DFT results

V2MoCr(110) slab (space group Fm-3m, No. 225), 10.5 Å thick film / MS0 (remark: doubtful: it includes the strain energy of another functional's geometry) / surface energy: 3.03 J/m²